Computed values

Calculations on MnZrGeN3 in P1 with r²SCAN yield a formation energy from the elements of -0.86 eV/atom.